First-principles data

MACE-MPA-0+D3(BJ) (machine-learned potential) run on orthorhombic ordered Al2Hf0.5Ti0.5O5 [Amm2], -1.2% equibiaxial strain in (001) finished: volume per atom = 10.5 A^3/atom
DFT-PBE run on tetragonal SnBi2S2Te2 [I-4m2] finished: ΔH_f = -0.13 eV per atom
DFT (r2SCAN) run on rhombohedral AgCrS2 [R3m] finished: lowest Γ-point phonon frequency excluding acoustic modes (imaginary reported as negative) = 31.00 cm⁻¹
DFT (LDA) run on tetragonal RbGaH4 [I-4m2] finished: electron effective mass m* = 0.35 m₀